HSE06 on r2SCAN+rVV10 geometries predicts that perovskite CaTiO3 with 4 Ba for Ca and 4 Zr for Ti in 8 formula units (one quasi-random cell, stress-free) (remark: not checked against measurements; the perovskite cell's tilts and polarity may come from its cation order) has a formation energy relative to 0.5 perovskite CaTiO3 + 0.5 perovskite BaZrO3 of 271.1 meV per formula unit.